{"compound": "CdZn4S2Se3", "space_group": "Imm2", "method": "hybrid DFT (HSE06)", "unit-cell parameter a [Å]": 3.998, "cell parameter along the b axis [Å]": 4.015, "lattice constant c [Å]": 28.53, "volumetric mass density [g/cc]": 4.894, "mean NN distance [Å]": 2.428, "minimum nearest-neighbour distance [Å]": 2.378}
{"compound": "Ba2Rh", "space_group": "P-3m1", "system": "(11-20)-oriented surface, 11.1 Å film", "method": "mBEEF", "remark": "doubtful: it includes the strain energy of another functional's geometry", "surface energy per unit area [J/m²]": 0.26}